{"compound": "aqueous cleavage of the Si-N bond of Si(NHSiH3)2F-NHSiH3 (a cluster model of silicon nitride) by H2O2 (keeping its O-O bond)", "system": "associative pathway, 3 additional explicit waters, etchant concentration 1 mol/L", "method": "PBE0-D3(BJ)/SMD//B3LYP-D4", "remark": "this method missed its lab check; the change with temperature is unreliable; ωB97M-V's Si-N barriers are far below those from measured etch rates", "per-bond log10 TST rate (rate in s⁻¹) for 1 M etchant at T = 80 °C": 1.2}
{"compound": "amorphous Al₂O₃ surface with an OH density of 7.2 nm⁻²", "system": "reaction WF6 → WF5* + F* at a full inhibitor layer of bis(dimethylamino)dimethylsilane (bound by SiMe2(NMe2)2 + H* → SiC4H12N* + C2H7N; 1.8 per nm²), 1.11 nm² surface unit cell", "method": "optB88-vdW//r2SCAN+rVV10", "remark": "not checked against measurements; from a constrained structure, not a true saddle; one patch of a glass that a learned potential made; other bonds change too; the slab has a lower form; the top may be a constrained point on the way into the layer", "energy of the transition state with respect to the separated reactants [eV]": -0.26, "inhibitor-induced shift in transition-state energy (inhibited minus uninhibited surface, each at its best site) [eV]": 1.04}
{"compound": "gaseous (hexafluoroacetylacetonato)(vinyltrimethylsilane)copper (Cu(hfac)(vtms))", "system": "O atom (bonded to C and Cu; one of 2 alike), single molecule in vacuum", "method": "r2SCAN on r2SCAN+rVV10 geometries", "net Bader charge of the oxygen atom in the ground state [e]": -1.16, "Q_Bader of O (final state, incl. core-hole charge) [e]": -0.70}
{"compound": "amorphous In-Ga-Zn oxide (In:Ga:Zn = 1:3:6)", "system": "O atom (bonded to 1 Ga and 2 Zn; 3.48 Å from the defect) at an O vacancy (charge +2; the missing O was bonded to 1 Ga and 3 Zn; nearest metals Zn at 2.1 Å, Ga at 2.3 Å, Zn at 2.5 Å, Zn at 2.6 Å and Zn at 3.1 Å)", "method": "HSE06 on r2SCAN geometries", "remark": "such values missed their lab check; a learned potential made the glass; includes a lasting rearrangement of the glass", "¹⁷O NMR quadrupolar coupling parameter C_Q [MHz]": 5.52}
{"compound": "germanium-doped Hf₀.₅Zr₀.₅O₂, antipolar orthorhombic phase (Pbca), dopant concentration 6.25% of cation sites", "system": "zero stress, one Hf₁₅Zr₁₅Ge₂O₆₄ special quasirandom structure (SQS)", "method": "r2SCAN+rVV10", "average effective coordination number of Ge": 5.7, "average first-shell bond length of Ge [Å]": 1.946, "average effective coordination number of Hf": 6.8, "average first-shell bond length of Hf [Å]": 2.132, "average effective coordination number of Zr": 6.8, "average first-shell bond length of Zr [Å]": 2.145}
{"compound": "oxygen vacancy in amorphous indium–gallium–zinc oxide (In:Ga:Zn atomic ratio 1:4:1)", "system": "174-atom model no. 6", "method": "HISS + transition-state theory with r2SCAN prefactors", "remark": "a learned potential made the glass; not checked against measurements; the highest saddle's energy is only estimated", "log10 of the defect diffusivity in cm²/s, charge +2, 100 °C": -29.5, "log10 of the defect diffusivity in cm²/s, charge +2, 200 °C": -23.6, "log10 of the defect diffusivity in cm²/s, charge +2, 300 °C": -19.7, "log10 of the defect diffusivity in cm²/s, charge +2, 400 °C": -17.0}
{"compound": "rhodium metal (Rh)", "space_group": "Fm-3m, No. 225", "system": "vacancy-assisted diffusion of substitutional Mn on Rh sites, path: the lowest for long-range travel", "method": "PBEsol", "remark": "a rival form or path lies close; this method missed its lab check", "activation volume for migration (positive when the barrier increases with pressure) [Å^3]": 1.9, "biaxial strain sensitivity of the activation energy for migration, (111) plane, tension positive, signed minimum over orientations [meV/%]": -72, "dE_m/dε for in-plane biaxial strain, (111) plane (ε > 0 in tension, max. over orientations) [meV/%]": -34, "minimum strain derivative of the migration barrier over orientations, uniaxial stress along [100] (tensile strain positive) [meV/%]": -108, "max. dE_m/dε over orientations (uniaxial stress ∥ [100], tensile ε > 0) [meV/%]": 34}
{"compound": "NH₂/NH-terminated amorphous Si₃N₄ (4.3 NH₂/nm², 4.3 NH/nm²)", "system": "reaction [C4H6O2]H* + RuO4 → [C4H6O2]ORuO2(OH)* at a full inhibitor layer of butanoic acid (bound by nPrCOOH + NH2* → C4H7O2* + NH3; 4.3 per nm²), less one molecule per cell,, 1.16 nm² supercell, gas pressure 10 Pa", "method": "transition-state theory on rev-vdW-DF2//r2SCAN+rVV10", "remark": "not checked against measurements; its edge-sharing tetrahedra may be unusually reactive; one patch of a glass that a learned potential made; the slab has a lower form; with estimated vibrations", "base-10 logarithm of the per-site net rate in s⁻¹ at 150 °C, assuming no competing reactions": -6.7, "base-10 logarithm of the per-site net rate in s⁻¹ at 250 °C, assuming no competing reactions": -5.4, "base-10 logarithm of the per-site net rate in s⁻¹ at 350 °C, assuming no competing reactions": -6.1}
{"compound": "amorphous In-Ga-O with In:Ga = 3:1", "system": "In atom (bonded to 5 O; 3.54 Å from the defect) at an O vacancy (charge +2; the missing O was bonded to 4 In; nearest metals In at 2.3 Å, In at 2.3 Å, In at 2.5 Å, In at 3.0 Å and In at 3.2 Å)", "method": "HSE06 on r2SCAN geometries", "remark": "such values missed their lab check, which had only other elements; a learned potential made the glass; includes a lasting rearrangement of the glass", "quadrupole coupling constant C_Q of ¹¹⁵In [MHz]": 174}
{"compound": "gaseous Ni(CO)2(thf)", "system": "name: dicarbonyl(tetrahydrofuran)nickel", "method": "binary-encounter-Bethe (BEB) theory on Hartree-Fock orbitals with an ωB97M-V threshold", "remark": "not checked against measurements; its ionization threshold is unsure; Hartree-Fock's electronic state may differ from DFT's", "k_ion (Maxwellian electrons, kBT = 2 eV) [m³/s]": 4.7e-16, "k_ion (Maxwellian electrons, kBT = 3 eV) [m³/s]": 2.9e-15, "k_ion (Maxwellian electrons, kBT = 5 eV) [m³/s]": 1.8e-14, "k_ion (Maxwellian electrons, kBT = 10 eV) [m³/s]": 1.1e-13}
{"compound": "5-atom W cluster on a free-standing MoS₂ monolayer with 1/16 of the top-layer S atoms removed", "system": "lowest total energy among the structures sampled, no cluster-surface reaction", "method": "PBEsol", "remark": "the same calculation in r2SCAN+rVV10 missed its lab check; each separated part has a vacancy of its own; rests on an intact structure that is metastable against reacting with the surface", "average adatom–adatom binding energy per atom of the cluster, isolated-adatom reference (positive = attractive) [eV]": 0.97, "energy to remove one atom from the cluster as an isolated adatom [eV]": 1.89, "energy required to break up into separate 3- and 2-atom clusters on the surface [eV]": 2.58}
{"compound": "bare Ru(0001) surface", "system": "reaction HfCp(NMe2)3 → C11H22HfN3* + H* (by C-H scission; HfCp(NMe2)3 = (cyclopentadienyl)tris(dimethylamido)hafnium) at a full inhibitor layer of ethanol (bound by EtOH → C2H5O* + ½ H2; 5.7 per nm²), less one molecule per cell,, 1.57 nm² surface unit cell", "method": "rev-vdW-DF2//r2SCAN+rVV10", "remark": "not checked against measurements; an unconfirmed saddle; the inhibitors move aside, over an unknown barrier", "energy of the transition state with respect to the separated reactants [eV]": 0.62, "Ea from the adsorbed state [eV]": 1.21, "inhibitor-induced shift in transition-state energy (inhibited minus uninhibited surface, each at its best site) [eV]": 2.95}
{"compound": "the aqueous cleavage of the In-O bond of In(OH)2(H2O)-OIn(OH)2(H2O) (a cluster model of In2O3) by H2PO4⁻", "system": "3 further explicit waters, etchant at 1 mol/L, a path on which the metal first binds the new group", "method": "ωB97M-V/SMD//B3LYP-D4", "remark": "this method missed its lab check; the change with temperature is unreliable; the metal has fewer neighbors than in many solids, so may react far more easily than its film; the metal may hold too few waters; ωB97M-V's barriers on metals are below measured ones; forms with a further bridge, which can be much lower, were left out", "overall free-energy barrier ΔG‡ (80 °C, largest climb from the reactants or any earlier minimum) [kJ/mol]": 47.7, "per-bond log10 TST rate (rate in s⁻¹) for 1 M etchant at T = 80 °C": 5.8, "overall free-energy barrier ΔG‡ (160 °C, largest climb from the reactants or any earlier minimum) [kJ/mol]": 49.3, "per-bond log10 TST rate (rate in s⁻¹) for 1 M etchant at T = 160 °C": 7.0}
{"compound": "Si(100)(2×1) with two H atoms per dimer (one on each Si)", "system": "etch step (*Si)SiBr3 + HBr(g) → *SiH + SiBr4(g) (HBr breaking the last Si-Si back bond; once the site has reacted with 2 HBr), 1.18 nm² supercell", "method": "r2SCAN+rVV10", "remark": "its k-points omit Γ, so the gap may be too wide; may include the relief of strain in an etched pit", "vacuum-referenced energy of the slab's highest occupied state after reaction and desorption of any volatile product [eV]": -5.28, "slab LUMO energy vs. vacuum after reaction, with any gas-phase product removed [eV]": -3.44}
{"compound": "gas-phase dissociative ionization e⁻ + Co(CO)(NO)(NCMe) → Co(NO)(NCMe)⁺ (rearranged) + CO + 2 e⁻", "system": "NCMe: acetonitrile", "method": "ωB97M-V//ωB97X-D3(BJ)", "remark": "not checked against measurements; far from the other functionals; spin-contaminated; a ground state's spin is unsure", "Eth (thermochemical, 0 K) [eV]": 6.99}
{"compound": "an isolated pair of neutral Cu and Lu atoms", "system": "lowest electronic state found, relative to the separate atoms", "method": "scalar-relativistic PBE0", "remark": "not checked against measurements", "E_int at R = 1.4 Å [eV]": 20.21, "E_int at R = 1.5 Å [eV]": 12.58, "E_int at R = 1.6 Å [eV]": 7.696, "E_int at R = 1.8 Å [eV]": 2.506, "E_int at R = 2 Å [eV]": -0.112, "E_int at R = 2.2 Å [eV]": -1.373}
{"compound": "perovskite SrTiO3 with 1 Mg for Ti and 2 Ta for Ti in 4 formula units", "system": "lowest arrangement found, stress-free, space group P1, pseudocubic axes a ≤ b ≤ c", "method": "PBEsol", "remark": "not checked against measurements; omits the quantum motion that keeps real SrTiO3 non-polar; includes local shifts around the defects", "mean Ti polar displacement ⟨ua⟩ [Å]": 0.000, "average polar displacement of Ti along b [Å]": 0.008, "site-averaged Ti polar displacement δc [Å]": 0.003, "polarization estimated from nominal ionic charges [μC/cm²]": 0.7}
{"compound": "gaseous Ti(GeH3)Cl3", "system": "name: trichloro(germyl)titanium", "method": "ωB97M-V//ωB97X-D3(BJ)", "Ge 4p character of the vertically ionized orbital [%]": 41, "Ti 3d character of the vertically ionized orbital [%]": 39, "H 1s character of the vertically ionized orbital [%]": 9, "Ti 4s character of the vertically ionized orbital [%]": 5, "ionized-orbital character not attributable to occupied free-atom shells (vertical ionization) [%]": 5, "root-mean-square radius of the orbital emptied on vertical ionisation [Å]": 1.7}
{"compound": "hydroxylated m-HfO₂(-111) surface (OH coverage: 2.3 nm⁻² terminal, 2.3 nm⁻² bridging)", "system": "band of the skeletal bend at Hf bonded to seven O (mixed with the Hf-O stretch of O bonded to C and Hf; antisymmetric Hf-O stretch of O bonded to C and two Hf; one mode per cell) at the reacting site after the step O-H* + Hf(OMe)4 → O-Hf(OMe)3* + MeOH, 1.3 nm² supercell", "method": "PBEsol", "remark": "such values missed their lab check in r2SCAN+rVV10; the product may have lower forms; less sure, as it couples to atoms that were held", "harmonic vibrational frequency [cm-1]": 457}
{"compound": "bare Cu(111) surface", "system": "phenylphosphonic acid adsorbed, 0.88 nm² surface unit cell", "method": "optB88-vdW//r2SCAN+rVV10", "remark": "not checked against measurements", "molecular adsorption energy, E(surface + molecule) − E(surface) − E(molecule) [eV]": -1.22}
{"compound": "*SiH₂Br → *SiH₂ + *Br on t-WSi₂(112) (tetragonal phase, Si-terminated)", "method": "harmonic transition-state theory on RPBE//rev-vdW-DF2", "log10 of the forward rate coefficient in s⁻¹ at 200 °C": 7.1, "log10 of the forward rate coefficient in s⁻¹ at 300 °C": 8.0, "log10 of the forward rate coefficient in s⁻¹ at 400 °C": 8.7, "log10 of the reverse rate constant in s⁻¹ at 300 °C, per site at unit coverages": 4.4}
{"compound": "the gas-phase dissociative electron attachment e⁻ + ZrF3Cl → ZrF3 + Cl⁻", "method": "ωB97M-V//ωB97X-D3(BJ)", "remark": "not checked against measurements", "Eth (thermochemical, 0 K) [eV]": 1.50}
{"compound": "amorphous WO₃ with 4.1 OH/nm² (model of the native oxide on W)", "system": "reaction hexyne → C6H9* + H* (by C-H scission; hexyne = 3-hexyne), 1.46 nm² surface unit cell", "method": "r2SCAN+rVV10", "remark": "this method missed its lab check on barriers; a lower path may exist; a spin crossing wasn't calculated; its electronic state is in doubt; one patch of a glass that a learned potential made", "Ea from the adsorbed state [eV]": 2.00, "energy of the transition state with respect to the separated reactants [eV]": 1.09}
{"compound": "amorphous indium gallium zinc oxide with an atomic ratio of In:Ga:Zn = 4:2:3", "system": "O atom (bonded to 1 In and 3 Ga at 1.91 to 2.25 Å), undefected host, quenched structure no. 6", "method": "HSE06 on r2SCAN geometries", "remark": "such values missed their lab check; a learned potential made the glass", "¹⁷O NMR quadrupolar coupling parameter C_Q [MHz]": 2.53}
{"compound": "SiO2 on Si(001) (model 3)", "system": "Si dangling bond (backed by three Si, a centre of the Pb family) near the interface, 0.9 Å into the Si from interface 1", "method": "r²SCAN", "remark": "one site in one model; shallow levels aren't counted", "most stable defect charge state with the Fermi energy at the top of the silicon valence band [e]": 0.00, "stable charge state at the Si CBM [e]": -1}
{"compound": "an isolated pair of neutral Ne and Rb atoms", "system": "lowest electronic state found, relative to the separate atoms", "method": "scalar-relativistic CCSD(T)", "remark": "not checked against measurements", "E_int at R = 1.1 Å [eV]": 46.78, "E_int at R = 1.2 Å [eV]": 33.18, "E_int at R = 1.3 Å [eV]": 23.70, "E_int at R = 1.4 Å [eV]": 16.82, "E_int at R = 1.5 Å [eV]": 11.81, "E_int at R = 1.6 Å [eV]": 8.203}
{"compound": "gas-phase abstraction Sc(MeCp)3 + H → Sc(cyclo[C(CH2)CHCHCHCH])(MeCp)2 + H2", "method": "PBE0-D3(BJ)//ωB97X-D3(BJ)", "remark": "the same calculation in ωB97M-V missed its lab check on activation energies", "enthalpy barrier at 298 K with respect to the free reactants on the doublet potential energy surface [kJ/mol]": 8.0}
{"compound": "parallel bilayer MoSe₂ on the sliding pathway with initial state AbA BcB and final state AbA CaC", "system": "stacking listed bottom to top, anions in uppercase", "method": "LDA", "remark": "not checked against measurements", "monolayer 2D elastic constant C11 [N/m]": 124.4, "monolayer 2D elastic constant C12 [N/m]": 26.0}
{"compound": "isolated system of one neutral potassium atom and one neutral nickel atom", "system": "lowest electronic state found, head-on collision, vs. center-of-mass energy", "method": "scalar-relativistic LDA", "remark": "not checked against measurements", "minimum interatomic separation R_min in a collision at 1 eV [Å]": 1.580, "minimum interatomic separation R_min in a collision at 3 eV [Å]": 1.491, "minimum interatomic separation R_min in a collision at 10 eV [Å]": 1.332, "minimum interatomic separation R_min in a collision at 30 eV [Å]": 1.141, "minimum interatomic separation R_min in a collision at 100 eV [Å]": 0.898, "minimum interatomic separation R_min in a collision at 300 eV [Å]": 0.694}
{"compound": "the third intermediate in the aqueous cleavage of the Si-O bond of SiF3-OSiH3 (a cluster model of SiO2) by HF", "system": "3 further explicit waters, etchant at 1 mol/L, associative path; at this point: adduct", "method": "ωB97M-V/SMD//B3LYP-D4", "WBI(Si–O_leaving)": 0.39, "IAO-derived charge of the silicon center [e]": 2.00, "IAO charge on the leaving O [e]": -0.83}
{"compound": "hafnium (Hf)", "space_group": "P6₃/mmc, No. 194", "system": "Coᵢ migration", "method": "PBEsol on r2SCAN geometries", "remark": "not checked against measurements; a lower path may be missing", "transition-state solution energy of Co, highest saddle, vs. elemental bulk Co [eV]": 1.40}
{"compound": "Ruddlesden-Popper phase Sr₃Ti₂O₇", "system": "I4/mmm phase, (001) film, biaxial strain of -0.5%", "method": "r2SCAN+rVV10", "remark": "not checked against measurements", "energy of the strained cell relative to the stress-free cell [meV per formula unit]": 7.7, "avg. in-plane stress (tensile +, compressive −) [GPa]": -1.7}